## ZrNbMn2 (space group P4/mmm)
DFT-PBEsol results
wavenumber of the lowest-lying optical phonon at the Brillouin zone centre (negative if imaginary): 110.2 cm-1

## Ag2CdGeS2Se2 (space group Fmm2)
PET-OMAD-S (machine-learned potential) results
wavenumber of the lowest-lying optical phonon at the Brillouin zone centre (negative if imaginary): 30.25 cm-1

## half-Heusler TiPtGe (space group F-43m), pressure: 12 GPa
DFT (r2SCAN) results
wavenumber of the lowest-lying optical phonon at the Brillouin zone centre (negative if imaginary): 221.7 cm-1
orientation-averaged phonon thermal conductivity at 300 K: 40.39 W/mK
direction-averaged lattice contribution to the thermal conductivity at 300 K with every element isotopically pure: 41.72 W/mK

## lithium oxide LiO8 (space group Cm), pressure: 6 GPa
PET-OMAD-S (machine-learned potential) results
wavenumber of the lowest-lying optical phonon at the Brillouin zone centre (negative if imaginary): -84.07 cm-1

## Mg2SiGeP4 (space group I-4)
DFT-PBEsol results
wavenumber of the lowest-lying optical phonon at the Brillouin zone centre (negative if imaginary): 107.2 cm-1

## Mg3Hf2 (space group R-3m)
DFT (r2SCAN) results
wavenumber of the lowest-lying optical phonon at the Brillouin zone centre (negative if imaginary): 62.42 cm-1

## PbGe4SeTe4 (space group I4/mmm)
PET-MAD-S 1.6 (machine-learned potential) results
wavenumber of the lowest-lying optical phonon at the Brillouin zone centre (negative if imaginary): -104.2 cm-1

## Ga2S2Se (space group Cc), biaxial ε∥ = -1%, (001) plane
DFT (r2SCAN) results
wavenumber of the lowest-lying optical phonon at the Brillouin zone centre (negative if imaginary): 65.20 cm-1

## MgZn4S3Se2 (space group R3m), +2.4% uniaxial deformation along [1-100]
DFT (r2SCAN) results
wavenumber of the lowest-lying optical phonon at the Brillouin zone centre (negative if imaginary): 40.00 cm-1

## Cu2TeBr6 (space group R-3)
r2SCAN+D3(BJ) results
wavenumber of the lowest-lying optical phonon at the Brillouin zone centre (negative if imaginary): 44.98 cm-1

## lithium yttrium rhodium antimonide LiYRhSb (space group F-43m)
DFT-PBEsol results
wavenumber of the lowest-lying optical phonon at the Brillouin zone centre (negative if imaginary): 136.3 cm-1
Δn (ne − no): 0.000

## Cs2WO2S2 (space group C2/c), under biaxial strain of -2.25% in the (001) plane, other dimensions fixed
DFT-PBEsol results
wavenumber of the lowest-lying optical phonon at the Brillouin zone centre (negative if imaginary): 23.93 cm-1
relative permittivity εr (electronic contribution, averaged over directions): 3.479
n∞ (orientational average): 1.865